Computed values

We ran MS2 on the (110) cubic RbKNaSb surface (#216) (14.4 Å film) and found that its ionization potential is 2.22 eV.
We ran LDA on monoclinic PtPdS4 (#12) (remark: doubtful: it includes the strain energy of another functional's geometry) and found that its energy of formation is -0.43 eV per atom.
We ran HISS on substitutional nickel on the platinum site (NiPt) (site 1 of 3) in orthorhombic Pt5Al (#65) (1 in 30) and found that its density of states within about 0.4 eV of the Fermi level is 0.411 states/eV per atom, its spin polarisation near the Fermi level is -0.82 %, its net spin moment of the cell is 6.19 μB and its largest spin moment on one atom is 0.952 μB.
We ran LDA on a two-dimensional crystal of α-magnesium chloride (#166) (1 layer) and found that its energy of formation is -1.97 eV per atom.
When Ge substituting for Al in Ir3RhAl4 (I4/mmm) (1 in 16) is calculated with SG4, the density of states within about 0.4 eV of the Fermi level is 0.411 states/eV per atom.
We ran r2SCAN on substitutional gallium on the zinc site (GaZn) in tetragonal Y4Ag3Zn (#123) (1 in 4) and found that its substitution energy is -0.58 eV.
We ran PBEsol on the (11-20) trigonal FeIr2 surface (#164) (4.0 Å film) and found that its net moment is 0.63 μB per atom.
When the (100) tetragonal CsK2AsO4 surface (#121) (6.4 Å film) is calculated with HSE03, the electron affinity is 1.02 eV.
When a neutral missing calcium atom (VCa) (site 2 of 3) in hexagonal Ca5Mg (#187) (24-atom cell) is calculated with r2SCAN, the mean outward shift of the defect site's first shell of neighbours is -0.123 Å and the largest shift of a host atom is 1.084 Å.
When monoclinic HfTiPd4O12 (#12) is calculated with PBEsol (remark: doubtful), the hole mass (harmonic mean over directions) is 1.221 m_e.
When substitutional yttrium on the lanthanum site (YLa) in rhombohedral La2RuNi3 (#166) (1 in 8) is calculated with vdW-DF-cx, the density of states within about 0.4 eV of the Fermi level is 0.861 states/eV per atom.
When orthorhombic Pd2Cu7Al3 (#44) is calculated with HSE06, the density of states within about 0.4 eV of the Fermi level is 0.250 states/eV per atom.
We ran PBEsol on a neutral Ga-on-As antisite (site 2 of 3) in Ga6Al2N5As3 (P1) (32-atom cell, from the pure elements) (remark: doubtful: it relaxed to a cell whose proportions differ from the given one's by over 8%) and found that its defect formation energy is 1.06 eV.
We ran r2SCAN on orthorhombic Mg2SSe (#59) and found that its volume is 18.9 Å³ per atom.
We ran r2SCAN on a two-dimensional crystal of monoclinic Al2Se5 (#12) (1 layer) (remark: doubtful: it includes the strain energy of another functional's geometry) and found that its energy of formation is -0.67 eV per atom.
We ran r2SCAN+SOC on the (100) tetragonal Mg2LaPt2 surface (#139) (4.1 Å film) (remark: doubtful) and found that its density of states within about 0.2 eV of the Fermi level is 0.554 states/eV per atom.
We ran PBEsol on the (010) surface of InAl2B2As5 (Cm) (5.6 Å film) and found that its electron affinity is 4.97 eV.
When tetragonal Ca2BeN2 (#139) is calculated with SCAN+rVV10, the calculated widest gap near the Fermi level is 1.407 eV and the calculated gap between filled and empty levels is 1.407 eV.
We ran MACE-MPA-0 (machine-learned potential) on tetragonal Ru2CoCuAl2 (#123) and found that its energy of formation is -0.25 eV per atom.
We ran r2SCAN on substitutional nickel on the copper site (NiCu) in tetragonal SrCuO2 (1 in 8) (remark: doubtful: the run may have ended in a false, metastable or unconverged electronic or spin state) and found that its density of states within about 0.4 eV of the Fermi level is 0.224 states/eV per atom, its spin polarisation near the Fermi level is -27.08 % and its net spin moment of the cell is 1.874 μB.
When the (001) tetragonal Sc2TiNbGe2 surface (#115) (22.0 Å film) is calculated with LDA, the work function is 3.15 eV.
When a two-dimensional crystal of monoclinic gallium(III) selenide (#12) (2 layers) is calculated with PBEsol+D3(BJ), the hole mass (harmonic mean over directions) is 0.365 m_e.
We ran HSE06 on neutral antisite arsenic on the gallium sublattice (AsGa) (site 3 of 5) in trigonal Ga5AlP5As (#156) (48-atom cell, from the pure elements) (remark: doubtful: it includes the strain energy of another functional's geometry) and found that its defect formation energy is 2.76 eV.
When rhombohedral Cr3Mo3Ge2 (#155) is calculated with HSE06, the calculated band gap is 0.00 eV.
When tetragonal Pb4GeTe5 (#79) is calculated with AM05, the mean electron mass is 0.28 electron masses.
We ran r2SCAN+SOC on a neutral missing molybdenum atom (Va_Mo) (next to 1 V and 7 W) in orthorhombic VW5Mo6 (#71) (24-atom cell) and found that its density of states within about 0.4 eV of the Fermi level is 0.509 states/eV per atom.
When substitutional aluminum on the magnesium site (AlMg) in orthorhombic MgHf2In3 (#65) (1 in 6) is calculated with mBEEF, the density of states within about 0.4 eV of the Fermi level is 0.388 states/eV per atom.
We ran r2SCAN+SOC on substitutional phosphorus on the germanium site (PGe) (site 1 of 11) in monoclinic SnGe11 (#6) (1 in 44) (remark: doubtful: it includes the strain energy of another functional's geometry) and found that its substitution energy is 0.57 eV.
We ran r2SCAN on the (001) monoclinic Sc2Ta3C4 surface (#12) (13.7 Å film) and found that its density of states within about 0.2 eV of the Fermi level is 0.322 states/eV per atom.
When substitutional ruthenium on the aluminum site (RuAl) in Ti5Al2C3 MAX phase (1 in 8) is calculated with PBEsol, the density of states within about 0.4 eV of the Fermi level is 0.465 states/eV per atom.
When Mo substituting for Zr in ZrPd5As (P4/mmm) (1 in 4) is calculated with PBEsol, the substitution energy is 3.71 eV.
We ran PBEsol on tetragonal Ta8NiPt3 (#89) and found that its longitudinal speed of sound in a polycrystal is 4.749 km/s, its transverse speed of sound in a polycrystal is 2.473 km/s and its elastic Debye temperature is 321.7 K.